{"compound": "a-Al₂O₃ with a surface OH coverage of 7.2 per nm²", "system": "reaction O-H* + HfCp2Me2 → O-Hf(C5H5)2Me* + CH4 (HfCp2Me2 = bis(cyclopentadienyl)dimethylhafnium), 1.11 nm² cell", "method": "r²SCAN+rVV10", "remark": "one patch of a glass that a learned potential made; the slab has a lower form", "Bader charge of the reacting O atom at the transition state [e]": -1.47, "Bader charge of the reacting H atom at the transition state [e]": 0.50, "Bader charge of the reacting Hf atom at the transition state [e]": 2.26, "Bader charge of the reacting C atom at the transition state [e]": -0.42}
{"compound": "SiOCH model surface of methylated a-SiO₂ (2.8 Si-CH₃/nm², 1.4 OH/nm²)", "system": "reaction Ru(chd)(CO)3 → Ru(chd)(CO)2* + CO (Ru(chd)(CO)3 = tricarbonyl(1,3-cyclohexadiene)ruthenium) at a full inhibitor layer of (dimethylamino)trimethylsilane (bound by SiMe3(NMe2) + H* → SiC3H9* + C2H7N; 0.7 per nm²), 1.45 nm² cell", "method": "r²SCAN+rVV10", "remark": "one patch of a glass that a learned potential made; the slab may have a lower form", "Bader charge of the reacting O atom at the transition state [e]": -1.67, "Bader charge of the reacting Ru atom at the transition state [e]": 0.80, "Bader charge of the reacting C atom at the transition state [e]": 1.16}